| Formula | System | Theory | Remark | Ratio of step energies (this one's per length to that of the step along [1-10]) |
|---|---|---|---|---|
| WSi₂ | [11̄1] step on the (110) surface, C11b structure, unreconstructed, monolayer-high step | r²SCAN+rVV10 on rescaled PBEsol geometries | this method missed its lab check; not converged with the slab's thickness or the k-mesh; the unreconstructed terrace may be unstable against steps; sensitive to numerical error, as the lowest step costs so little | 233.13 |